Simulation summary

Q: What does PBEsol give for NaSbSe2 in #166?
A: The lowest q = 0 optical phonon frequency ν_opt (minus sign if imaginary) is 76.19 cm-1.

Task: estimate the HSE06 result for Cs2K3NaH4Br2 in #38.
Answer: computed direct band gap 3.473 eV